{"formula": "amorphous InGaZnO4", "case": "O atom (bonded to 1 In, 1 Ga and 1 Zn; 2.55 Å from the defect) at an O vacancy holding one H (charge -1; as H on metal; the missing O was bonded to 1 In and 2 Zn; nearest metals Zn at 1.9 Å, In at 2.2 Å, Zn at 2.4 Å, Ga at 3.0 Å and Zn at 3.5 Å)", "xc": "r2SCAN", "remark": "not checked against measurements; a learned potential made the glass; metals trap two of the electrons, and in HSE06 such forms are almost never as stable as charge +1; without the cell's charged background, about 0.2 eV higher per unit of positive charge; with the core hole its sign may differ", "O 1s XPS binding energy shift (initial-state approximation) referenced to the mean of all O sites in the defect-free film [eV]": 0.04, "defect-induced initial-state shift in the O 1s binding energy of the same atom [eV]": 0.08}